First-principles data

Task: estimate the DD-r2SCAN result for a vanadium dopant on a Zn site in zinc-blende ZnS (lowest-energy structure taken separately for each charge) (remark: not checked against measurements).
Answer: lowest eigenvalue of the elastic dipole tensor in charge state 0 (positive for lattice expansion) 2.0 eV, P2 (q = 0), elastic dipole tensor eigenvalue with P1 ≤ P2 ≤ P3 (positive for expansion) 2.0 eV and highest principal component of the elastic dipole tensor, P_max (charge state 0, positive for expansion of the host) 4.7 eV

Q: What does DFT-r2SCAN give for an O atom (bonded to 3 In; to 4 In without the defect; 3.62 Å from the defect) at an O vacancy holding two H (charge 0; as two H on metals; the missing O was bonded to 2 In and 1 Ga; nearest metals In at 1.8 Å, Ga at 2.0 Å, In at 2.9 Å, Zn at 3.1 Å and In at 3.3 Å) in a-InGaZnO (In:Ga:Zn = 3:1:1) (remark: not checked against measurements; a learned potential made the glass; includes a lasting rearrangement of the glass; with the core hole its sign may differ)?
A: The initial-state O 1s core-level shift (CLS) from the mean O binding energy in the defect-free film is 0.12 eV and the O 1s binding energy shift in the initial-state approximation, relative to the same atom without the defect is -0.28 eV.

Task: estimate the TASK result for substitutional O on an As site near the Al2O3/In0.5Ga0.5As(001) interface with As-terminated In0.5Ga0.5As (depth 7.3 Å into In0.5Ga0.5As from interface 1 (top As-terminated In0.5Ga0.5As(001)/Al2O3 interface), bonded to 2 Ga and 2 In) (remark: one site in one model; a metastable level in HSE06; the same calculation in HSE06 missed its lab check).
Answer: +1/0 trap level above the In0.5Ga0.5As valence band edge 0.80 eV and 0/-1 trap level above the In0.5Ga0.5As valence band edge 0.15 eV

Q: What does r2SCAN+rVV10//rev-vdW-DF2 give for the dissociation of adsorbed SiH3N(CH3)2 into adsorbed SiH2N(CH3)2 and H on the Si-terminated C54-TiSi2(111) surface precovered with 8.8 CH3/nm² (supercell area of 1.36 nm²) (remark: the same calculation in rev-vdW-DF2 missed its lab check on clean surfaces' barriers; the barrier may be far too high, as the path may not begin at the reactant's lowest pose; the surface itself rearranges; the layer rearranges into a higher form than its reference, and a lower one may exist; may include a further rebuilding of the surface)?
A: The energy of the activated complex relative to the reactant in the gas phase is 0.64 eV.

Q: What does B3LYP-D4/C-PCM give for the first transition state in the aqueous cleavage of the Si-O bond of Si(OSiH3)2(OH)-OH (a cluster model of SiO2) by HO2⁻ (keeping its O-O bond) (3 further explicit waters, etchant at 1 mol/L, associative path; at this point: Si-O forms)?
A: The Si–O_LG distance (LG: leaving group) is 1.628 Å, the magnitude of the imaginary wavenumber is 116 cm-1, the forming Si–O bond distance is 2.476 Å and the entering group–reaction centre–leaving group angle is 83 deg.

Q: What does DFT-r2SCAN give for a neutral vacancy on the Nb sublattice (VNb) in tetragonal N3 Nb4 in I4/mmm (energetically preferred site on the Nb sublattice, atom removed to a reservoir of elemental niobium) (remark: not checked against measurements)?
A: The E_form is 1.65 eV.

Task: estimate the LAK on r2SCAN geometries result for a Zn atom (neighbours O at 1.95, 1.98 and 2.08 Å; H at 1.76 Å; nearest metal Zn at 2.82 Å; 1.76 Å from the defect) at an O vacancy holding one H (charge 0; as H on metal; the missing O was bonded to 1 Ga and 3 Zn; nearest metals Zn at 1.8 Å, Zn at 2.0 Å, Ga at 2.2 Å, Zn at 2.5 Å and Zn at 3.2 Å) in a-InGaZnO (In:Ga:Zn = 1:3:6) (remark: a learned potential made the glass; this form is never the stable one in HSE06).
Answer: s-orbital spin population in the atom's PAW sphere 0.005 electrons, p-projected spin density integrated over the atomic PAW sphere 0.008 electrons and local d spin magnetization in the PAW sphere 0.003 electrons

Task: estimate the r2SCAN+rVV10 result for the band of the O-H stretch of OH bonded to Hf (the highest in wavenumber of 3 such; one mode per cell) at the reacting site after the step O-Hf(C5H5)(OH)2* + H2O → O-Hf(OH)3* + CpH (earlier: HfCp(NMe2)3 binds at O-H and loses NMe2 as HNMe2, then H2O replaces the grafted group's NMe2 with OH, releasing HNMe2 (twice)) on (101) surface of α-cristobalite SiO2 with 4.9 Q³ silanols/nm² (1.6 nm² surface cell) (remark: the product may have lower forms).
Answer: ⟨d⟩ of the stretching bonds 0.953 Å and bond-projected interatomic force constant in Cartesian coordinates 53.7 eV/Å²

Q: What does optB88-vdW//rev-vdW-DF2 give for the reaction SiH3N(CH3)2* → N(CH3)2* + SiH3* on Ni/Si-terminated NiSi(111) precovered with 1.9 (EtCp) per nm² (supercell area of 1.54 nm²) (remark: the same calculation in rev-vdW-DF2 missed its lab check on clean surfaces' barriers)?
A: The Ea from the adsorbed reactant is 0.31 eV.

Q: What does HSE06 on r2SCAN geometries give for an O atom (bonded to 4 Zn; 2.90 Å from the defect) at an O vacancy holding one H (charge +1; as H on metal; the missing O was bonded to 4 Zn; nearest metals Zn at 1.6 Å, Zn at 2.0 Å, Zn at 2.1 Å, Zn at 2.9 Å and Zn at 3.5 Å) in amorphous Ga-Zn mixed oxide with a molar Ga-to-Zn ratio of 1:5 (remark: such values missed their lab check; a learned potential made the glass)?
A: The C_Q (e²qQ/h) of ¹⁷O is 2.47 MHz.

Task: estimate the r2SCAN+rVV10 result for the etch step (*Si)2(*SiH)SiF + HF(g) + H2O(g) → (*Si)(*SiH)SiF2 + *SiH + H2O(g) (HF breaking the Si-Si back bond, with H2O as the proton's relay; doped with P; P in place of a subsurface Si, two bonds from the site) on H-terminated Si(100)-(2×1) (one H per dimer atom) (cell area 1.18 nm²) (remark: this method missed its lab check on barriers; for very heavy doping, and the dopant's effect is uncertain by about 0.1 eV).
Answer: Ea,rev (from adsorbed products) 0.97 eV

Q: What does HSE06 ΔSCF on r2SCAN+rVV10 geometries give for a Ga atom (in Cl2Ga; bonded to 2 Cl, and to 2 O of the surface) of the adsorbed product of the step O-H* + GaCl3 → O-GaCl2* + HCl on (0001) face of wurtzite-structure ZnO after hydroxylation, carrying 5.6 OH bridges per nm² (surface coverage 0.92 nm⁻²) (remark: its lab check passed, but had no case like this; the slab has an unscreened polarization field; the slab's own field lowers the top's lines by roughly 0.2 eV against the substrate's; its calibration, in a metal, may not carry over; the product may have lower forms)?
A: The Ga 2p3/2 core ionization energy (relative to the vacuum level of the surface with no adsorbate, calibrated using one experimental peak) is 1121.24 eV.

Task: estimate the r2SCAN on HSE06 geometries result for a P dopant on a N site paired with a P dopant on a N site (PN–PN) in Ga1 N1 (charge +1, spin 1/2, about Cs symmetry, nucleus: Ga with 3 N at 1.92 to 1.93 Å and 1 P at 2.24 Å, 2.24 Å from the atom with the most spin, mean of 2 alike) (remark: this charge is never the stable one).
Answer: CQ(⁶⁹Ga) 13.3 MHz and atomic spin population (Voronoi partitioning) -0.001 electrons

Q: What does DFT-PBEsol give for tin at the coincidence-lattice interface of rhodium (111) with the nitrogen-terminated (111) face of TiN (area per solute 1.00 nm², supercell with 16:13 surface cells, rotation angle 13.9°, in-plane strains in TiN of -0.4% and -0.4%) (remark: the same calculation in r2SCAN missed its lab check; an idealized interface, with no sites tried inside the TiN)?
A: The solute-induced change in the work of separation per solute atom in the Rice-Wang model, solute on the TiN side after fracture (negative = embrittling) is -1.23 eV.

Task: estimate the r2SCAN on HSE06 geometries result for a Ti dopant on a Ga site paired with a Ge dopant on a Ga site (TiGa–GeGa) in β-Ga2O3 (charge +1, spin 1/2, on the Ga site with 4 O at a mean 1.84 Å and the Ga site with 6 O at a mean 2.00 Å, about C1 symmetry, nucleus: Ga with 6 O at 1.93 to 2.04 Å, 3.11 Å from the atom with the most spin) (remark: rough, as it's sensitive to the k-mesh; the isotropic part lacks core polarization; in a test radical the isotropic part was over 25% off the all-electron value).
Answer: isotropic hf interaction constant a of ⁶⁹Ga 123 MHz and Ga-69 dipolar hyperfine constant A_dip (A∥ = A_iso + 2A_dip) 0.83 MHz

Task: estimate the TASK on r2SCAN geometries result for Tl-doped AlN (P63mc, 2.78% of Al sites substituted, 1.3×10²¹ cm⁻³) (periodically doped with neutral impurities, r2SCAN cell parameters from before doping, excluding SOC) (remark: not checked against measurements).
Answer: theoretical ⟨E⟩ − Ev of the impurity band in the bandgap 4.80 eV, theoretical lower edge of the impurity band (IB) in the bandgap relative to EV 4.55 eV, theoretical in-gap impurity band maximum above the valence band edge 4.91 eV, in-gap impurity band filling 0.0 %, Tl character of the in-gap impurity band 41 % and contribution of the atoms neighboring Tl to the in-gap impurity band 46 %

Q: What does DD-PBE0 on HSE06 geometries give for Se on O's site in α-Al2O3 in R-3c (charge +1, spin 1/2, about C2 symmetry, nucleus: O with 4 Al at 1.89 to 2.05 Å, 2.72 Å from the atom with the most spin, mean of 2 alike) (remark: this charge is never the stable one)?
A: The ¹⁷O isotropic hyperfine coupling constant is -35.6 MHz, the uniaxial hyperfine constant b of the oxygen-17 nucleus (A∥ = a + 2b) is -12.8 MHz, the ¹⁷O nuclear quadrupole coupling e²Qq/h is 2.07 MHz and the atomic spin population (Voronoi partitioning) is 0.081 electrons.

Task: estimate the DFT-r2SCAN result for a freestanding [110]-oriented nanowire, 1.05 nm in diameter, of cubic Al2 Pt1 in Fm-3m (21-atom Al14Pt7 repeat unit, axial transport at 300 K) (remark: not checked against measurements; partly reconstructed from the ideal cut).
Answer: ballistic conductance for a Fermi level shift of -0.2 eV 5.88 G₀, ballistic conductance for a Fermi level shift of -0.1 eV 5.96 G₀, ballistic conductance for a Fermi level shift of +0.1 eV 6.55 G₀ and ballistic conductance for a Fermi level shift of +0.2 eV 5.14 G₀

Task: estimate the DD-PBE0 on HSE06 geometries result for Y on Ge's site next to a vacancy of O in alpha-quartz GeO2 in P3121 (charge 0, spin 1/2, about C1 symmetry, nucleus: O with 2 Ge at 1.76 to 1.78 Å, 2.57 Å from the atom with the most spin) (remark: this charge is never the stable one).
Answer: ¹⁷O isotropic hyperfine coupling constant -104 MHz, uniaxial hyperfine constant b of the oxygen-17 nucleus (A∥ = a + 2b) -10.3 MHz, ¹⁷O nuclear quadrupole coupling e²Qq/h -6.94 MHz and atomic spin population (Voronoi partitioning) 0.085 electrons

Task: estimate the rev-vdW-DF2//r2SCAN+rVV10 result for the etch step *OH + *OH → *O + H2O(g) (H2O forming from OH and a neighbouring OH; once the site has reacted with 2 HF) on bare RuO2(110) (1.18 nm² cell) (remark: not checked against measurements; its electronic state is in doubt; r2SCAN+rVV10's magnetism here may be an artefact; the initial surface may have a lower form).
Answer: activation energy 1.99 eV

Task: estimate the binary-encounter-Bethe (BEB) theory on G0W0 levels//ωB97X-D3(BJ) result for gaseous Ta(NtBu)(OH)2 (name: (tert-butylimido)dihydroxotantalum) (remark: not checked against measurements).
Answer: electron-impact ionization rate constant (Maxwellian EEDF, Te = 2 eV) 9.4e-16 m³/s, electron-impact ionization rate constant (Maxwellian EEDF, Te = 3 eV) 6.2e-15 m³/s, electron-impact ionization rate constant (Maxwellian EEDF, Te = 5 eV) 3.6e-14 m³/s and electron-impact ionization rate constant (Maxwellian EEDF, Te = 10 eV) 1.7e-13 m³/s

Task: estimate the optB86b-vdW on r2SCAN geometries result for Ti diffusion by exchange with a vacancy in hexagonal B2 Zr1 in P6/mmm (on the Zr sublattice, in a pair with one Zr vacancy) (remark: the same calculation in r2SCAN missed its lab check; may not be converged with the cell's size).
Answer: extrinsic diffusion activation energy (fixed vacancy concentration) 5.73 eV

Q: What does r2SCAN with semicore states give for an O atom (bonded to 1 In and 3 Zn at 1.95 to 2.18 Å) in amorphous In-Zn mixed oxide with a molar In-to-Zn ratio of 2:1 (pristine, quenched model 4) (remark: such values missed their lab check; a learned potential made the glass)?
A: The C_Q (e²qQ/h) of ¹⁷O is 2.95 MHz.

Task: estimate the TASK result for O-vacancy defect near the interface between SiO2 and GaN(1-100) (distance to interface 1 = 4.5 Å, in a-SiO2, Si coordination number 2) (remark: one site in one model; a metastable level in HSE06; not converged with the cell's size; the same calculation in HSE06 missed its lab check).
Answer: +2/+1 trap level above the GaN valence band edge 1.33 eV

Task: estimate the LAK on r2SCAN geometries result for an O atom (bonded to 1 In and 2 Zn at 1.95 to 2.12 Å) in amorphous In-Zn mixed oxide with a molar In-to-Zn ratio of 1:3 (pristine, quenched model 7) (remark: such values missed their lab check; a learned potential made the glass; the sign means little, as η is near 1).
Answer: C_Q (e²qQ/h) of ¹⁷O -2.24 MHz

Task: estimate the DFT-r2SCAN result for Ru diffusion along the Σ5 (210)[001] symmetric tilt grain boundary in fcc Rh (remark: this method missed its lab check).
Answer: substitutional ruthenium energy relative to the most stable ruthenium state there 0.00 eV and ΔE_int for Ru (interstitial or interstitialcy, relative to the most stable Ru state there) 1.23 eV

Task: estimate the DFT-r2SCAN result for Mg on Ni's site in Ni2Al3 in P-3m1 (remark: not checked against measurements).
Answer: solution energy of Mg relative to bulk Mg and bulk Ni 2.71 eV

Task: estimate the DFT-r2SCAN result for Ni interstitial at the P-core 90° Shockley partial dislocation in cubic Ga1 P1 in F-43m (Burgers vector 1/6⟨112⟩, line along ⟨110⟩, glide plane (111), core structure: glide set, with the double-period reconstruction, one defect per 15.4 Å of line) (remark: this method missed its lab check in Si; includes the potential of a charged line, which depends on the cell).
Answer: Eb to the dislocation (Eb > 0 attractive), EF at midgap, q_core = -2, q_bulk = 0 1.45 eV

Q: What does TASK give for an interstitial H atom near the interface of Al0.25Ga0.75As strained in-plane to GaAs(001) (in the GaAs, 5.7 Å from interface 1, relaxed at charge +1 with bonds to 1 As + 1 Ga and at charge -1 with bonds to 1 Ga) (remark: one site in one model; its depth differs with its charge; the same calculation in HSE06 missed its lab check)?
A: The +1/-1 trap level above the GaAs valence band edge is 0.78 eV.

Task: estimate the vdW-DF2 result for the F2 + bare TiN(111) (Ti-terminated) system (coverage 1.08 per nm², reacted: split into 2 × F (on Ti), 1 F-F bond opened) (remark: the same calculation in r2SCAN+rVV10 missed its lab check; the program warned about an electronic state).
Answer: reactive adsorption energy E_ads vs. gas-phase adsorbate (more negative = stronger binding) -11.15 eV

Task: estimate the rev-vdW-DF2 result for the reaction Hf(N(CH3)2)3Cp(g) + 6 SiH2Cl2(g) → HfSi(s) + 2 SiHCl3(g) + 3 SiCl2(g) + 4 C2H4(g) + 3 HCN(g) + 7 H2(g) (remark: this method missed its lab check, putting depositions too far uphill).
Answer: electronic reaction energy ΔEr 12.24 eV, reaction Gibbs energy at 200 °C with all gaseous species at partial pressures of 1 bar 2.95 eV, reaction Gibbs energy at 300 °C with all gaseous species at partial pressures of 1 bar 1.28 eV and reaction Gibbs energy at 400 °C with all gaseous species at partial pressures of 1 bar -0.40 eV

Q: What does DFT-PBEsol give for wurtzite GaN doped with 16.7% Cr on the cation sites (zero stress, one Ga40Cr8N48 SQS supercell, best unconstrained minimum-energy path found for switching 48 f.u.) (remark: not checked against measurements)?
A: The transition-state energy for polarization switching, relative to the initial polar state is 109.2 meV per formula unit.